First-principles data

With r2SCAN, we obtain for Li3TlTiSe4 (space group R3m, No. 160) (temperature: 600, doping: 21) a calculated band gap with SOC (negative for band overlap) of 2.46 eV.